DFT results

When the Bi2Se3(0001)/MgB7(001) heterojunction is calculated with r2SCAN+rVV10 with HSE06 band edges, the valence-band edge of Bi2Se3 above that of MgB7 is 0.224 eV and the conduction-band edge of Bi2Se3 above that of MgB7 is -1.71 eV. We ran r2SCAN+rVV10 with HSE06 band edges on the cubic CdSe(110)/RbTbSe2(10-14) heterojunction (remark: 4f levels left out) and found that its valence-band edge of CdSe above that of RbTbSe2 is -0.0236 eV and its conduction-band edge of CdSe above that of RbTbSe2 is -1.17 eV. We ran r2SCAN+rVV10 on Fm-3m RbBr(100) on I4/mmm Ba2ZrS4(001) and found that its W_sep is 0.556 J/m2, its minimum interfacial distance is 3.16 Å and its interface dipole is -0.761 eV. We ran r2SCAN+rVV10 on a ZnGeP2(110)/RbNdS2(10-11) stack and found that its W_sep is 0.440 J/m2, its minimum interfacial distance is 2.27 Å and its interface dipole is 2.13 eV. We ran r2SCAN+rVV10 with HSE06 band edges on Pa-3 MgTe2(100) on Pca21 HfO2(100) and found that its valence-band edge of MgTe2 above that of HfO2 is 3.56 eV and its conduction-band edge of MgTe2 above that of HfO2 is -0.735 eV. When the MgF2(110)/LiF(100) heterojunction is calculated with r2SCAN+rVV10 with HSE06 band edges, the valence-band edge of MgF2 above that of LiF is 0.207 eV and the conduction-band edge of MgF2 above that of LiF is -2.01 eV. We ran HSE06 with r2SCAN's spin-orbit shift on MoS2 on HfSSe and found that its calculated band gap E_g of HfSSe is 1.41 eV and its calculated band gap E_g of MoS2 is 2.07 eV. We ran r2SCAN+rVV10 on a LiBr(100)/Ba2ZrO4(001) stack and found that its W_sep is 0.457 J/m2, its minimum interfacial distance is 1.80 Å and its interface dipole is 1.04 eV. We ran r2SCAN+rVV10 on V(110) on TiO2(110) (brookite structure) (remark: this method failed a lab check: a work of adhesion's change between two substrates) and found that its W_sep is 2.89 J/m2, its interfacial work of adhesion (bounded above by 2γ of the metal) is 2.89 J/m2 and its equilibrium wetting angle θ_eq is 90.7 °. We ran r2SCAN+rVV10 on a BeSe(110)/Si2N2O(110) stack and found that its W_sep is 0.939 J/m2, its minimum interfacial distance is 1.61 Å and its interface dipole is -0.0192 eV. We ran r2SCAN+rVV10 with HSE06 band edges on Al(111) on MgF2(101) (rutile structure) and found that its φ_Bn is 2.53 eV. We ran r2SCAN+rVV10 on P63/mmc TaS2(0001) on P63mc GaN(0001)B, fit 3 (remark: this method failed a lab check: work of separation) and found that its W_sep is 0.870 J/m2. We ran r2SCAN+rVV10 on a CaCl2(110)/Si(100) stack and found that its minimum interfacial distance is 2.30 Å and its interface dipole is -0.233 eV. We ran r2SCAN meta-GGA on trigonal HfGa5La5SrO18 (P3) and found that its mean atomic volume is 12.1 Å³/atom. We ran r2SCAN meta-GGA on cubic In2Sc6B (Fm-3m) and found that its theoretical density is 4.35 g/cc, its E_hull (compound itself excluded from the hull) is -8 meV atom⁻¹, its cohesive energy E_c is 4.40 eV/atom and its DOS at the Fermi level is 0.74 per eV per atom. When W(100)/ML PtTe2 is calculated with r2SCAN+rVV10 (remark: the sheet didn't stay whole), the unrelaxed interfacial cleavage energy is 3.12 J/m2, the interlayer spacing at the contact is 2.16 Å, the contact work function is 4.20 eV and the change in E_vac after adding the 2D layer is 0.497 eV. When CuBeAlSi2S7 (P31) is calculated with r2SCAN meta-GGA, the magnetization M is 0.00 Bohr magnetons per atom. When P42/mnm V8N(100) on R3m GeTe(11-20) is calculated with r2SCAN+rVV10 with HSE06 band edges (remark: this method failed a lab check: a barrier's change between two metals on one substrate), the φ_Bn is 0.523 eV. When a RuAl(100)/SnO2(110) stack is calculated with r2SCAN+rVV10, the minimum interfacial distance is 1.92 Å and the interface dipole is -1.63 eV. When a TbZn(110)/hexagonal GaN(11-20) stack is calculated with r2SCAN+rVV10 (remark: this method failed a lab check: work of separation), the W_sep is 2.27 J/m2. We ran r2SCAN+rVV10 on a TiSi2(021) [Cmcm]/cubic BN(110) stack and found that its minimum interfacial distance is 1.78 Å and its interface dipole is -0.0726 eV. When In0.875Ga0.125As0.4375P0.5625/In0.5Al0.5As0.375P0.625 on InP(001) is calculated with HSE06+SOC, the valence-band edge of In0.875Ga0.125As0.4375P0.5625 above that of In0.5Al0.5As0.375P0.625 is 0.217 eV and the calculated band gap E_g of In0.875Ga0.125As0.4375P0.5625 is 0.939 eV. When the CrIr/amorphous HfO2 interface is calculated with r2SCAN with HSE06 band edges (remark: a learned potential made the glass; doubtful), the φ_Bp is 3.49 eV. We ran r2SCAN with hybrid band edges on amorphous Ta0.6Nd0.4O2.1 on 4H-SiC (remark: a learned potential made the glass; this method failed a lab check: barrier for electrons; 4f levels left out) and found that its conduction-band edge of Ta0.6Nd0.4O2.1 above that of 4H-SiC is 0.501 eV.